Simulation summary

## LiNiP [P4/nmm], on the lattice of LiBeP
rSCAN results
density of states N(E) averaged over approximately EF ± 0.2 eV: 0.688 states/eV per atom

## TiSi2O6 [C222], -0.75% biaxial strain in the (100) plane
mBJ results
calculated Eg: 5.10 eV

## B2 YMg
BLYP results
density of states N(E) averaged over approximately EF ± 0.2 eV: 1.296 states/eV per atom
average Fermi velocity: 2.776 10⁵ m/s

## TiSiGeNbO8 [I-4m2]
r2SCAN meta-GGA results
heat of formation: -2.66 eV atom⁻¹